Calculated properties

When Sc3SbSe2 [P-3m1] is calculated with r²SCAN, the imaginary part of the interband dielectric function averaged over 800–2500 nm is 14.6, the ⟨σ_abs⟩/V over the 700–1350 nm band for a small sphere in H₂O is 13.6 μm² per μm³ and the ⟨σ_abs⟩/V over the 400–700 nm band for a small sphere in H₂O is 20.6 μm² per μm³. We ran r²SCAN on LiCaPd [Pnma] and found that its imaginary part of the interband dielectric function averaged over 800–2500 nm is 28.7, its ⟨σ_abs⟩/V over the 700–1350 nm band for a small sphere in H₂O is 7.8 μm² per μm³ and its ⟨σ_abs⟩/V over the 400–700 nm band for a small sphere in H₂O is 31.4 μm² per μm³.